Simulation summary

| Compound | Symmetry | Case | Theory | Remark | Result |
|---|---|---|---|---|---|
| Zr₅W₂ | R3̄m | - | r²SCAN | - | Poisson's ratio (Hill) 0.344; vL (polycrystal) 4.230 km/s; polycrystalline shear wave velocity 2.063 km/s; θD^el 251.2 K |
| Nb2Co7 | C2/m | - | PBEsol+SOC | - | N(E) within ~0.2 eV of EF 1.482 states/eV per atom; highest spin moment of any atom 0.936 μ_B; largest absolute orbital contribution to an atom's magnetic moment 0.052 μ_B |
| MnAu₃ | Pm3̄m | - | GGA-PBEsol | not the ground state | elastic constant C12 143.8 GPa; elastic constant C44 35.12 GPa; highest spin moment of any atom 4.050 μ_B; Poisson's ratio (Hill) 0.420; vL (polycrystal) 3.420 km/s; polycrystalline shear wave velocity 1.271 km/s |
| BaAgIn₆ | P4/mmm | - | WC | - | N(E) within ~0.2 eV of EF 0.285 states/eV per atom |
| MgRhCo₂C | P4/mmm | biaxially strained by +2.25% in the (001) plane, cell otherwise fixed | GGA-PBEsol | - | net spin moment 0.21 μB per atom |
| BaPb₅O₆ | C2/m | - | vdW-DF3-opt1 | - | calculated band gap 0.71 eV |
| SnGeCSi₅ | P222 | - | SCAN | - | calculated band gap 0.00 eV |
| Y3Pd2In3 | P-62m | -0.8% biaxial strain in the (0001) plane | GGA-PBEsol | - | calculated band gap 0.00 eV |
| TiFeNi₂ | I4/mmm | - | GGA-PBEsol | - | lowest q = 0 optical phonon frequency ν_opt (minus sign if imaginary) 201.5 1/cm |
| SrCa₃Pt₂Pd | R3m | 25% unlike-species pairs, R3m ordering | PET-OMat-S (machine-learned potential) | - | atomic volume 25.6 Å³ per atom |
| GaAl₄P₄As | R3m | [0001]–[112̄0] shear strain: +3.6% | HSE | - | calculated minimum direct band gap 2.689 eV; harmonic mean of the directional hole effective masses 0.337 m₀; median of the optical transition energies 5.589 eV |
| EuIrPb | P4/nmm | at a pressure of 4 GPa | GGA-PBEsol | - | calculated band gap 0.00 eV |
| NaAuO₂ | Cmcm | [010] axis strained uniaxially by +2% | PET-OMat-S (machine-learned potential) | - | energy difference ΔE with respect to the unstrained lattice 1.586 meV/atom; applied uniaxial stress (σ > 0 for tension) 1.591 GPa |
| HfTiMo2O10 | P-1 | +1.6% uniaxial strain along [001] | GGA-PBEsol | - | energy difference ΔE with respect to the unstrained lattice 2.802 meV/atom; applied uniaxial stress (σ > 0 for tension) 3.585 GPa |
| RuNi₄Al₅ | P3m1 | at a pressure of 2 GPa | GGA-PBEsol | - | N(E) within ~0.2 eV of EF 0.667 states/eV per atom |
| Hg₃AsCl₃ | Pm | - | revTPSS | - | electron effective mass 0.11 m₀ |